Calculated properties

wurtzite GaN (space group P63mc), Li on Ga's site next to interstitial H, charge 0, spin 1/2, about Cs symmetry, nucleus: Ga with 4 N at 1.94 to 1.95 Å, 3.53 Å from the atom with the most spin; HSE06 (remark: the isotropic part lacks core polarization); ⁶⁹Ga isotropic hyperfine coupling -12.2 MHz; Ga-69 dipolar hyperfine constant A_dip (A∥ = A_iso + 2A_dip) 0.47 MHz